Computed values

| Crystal | Symmetry | Theory | Cell volume per atom [Å³/atom] |
|---|---|---|---|
| OsRu₂P₁₂ | P1, #1 | PET-OMAD-S (machine-learned potential) | 15.4 |
| Ga₃In₄Zn₄Ge | P1, #1 | PBEsol | 19.4 |
| Sn₂AuAg₅ | Amm2, #38 | HSE06 | 19.5 |
| TiHf₂O₆ | P4₂/mnm, #136 | HSE06 | 11.8 |
| AlCuEr | P-62m, #189 | r²SCAN | 18.5 |
| CdLiCsTe₂ | I-4m2, #119 | MS-PBEl | 35.9 |
| Ru2Si | Pnma | PBEsol | 12.9 |
| Nb4Co3Ni3Al2 | Pm | PBEsol | 13.0 |
| Sr₂As₅P | Cm, #8 | r²SCAN | 25.0 |
| Zn₄MgSe₄Te | Cm, #8 | r²SCAN | 24.6 |
| Zn₂AgY₃ | P4/mmm, #123 | r²SCAN | 23.0 |
| Al3InGa4P6Sb2 | Pm | PET-OMat-S (machine-learned potential) | 23.6 |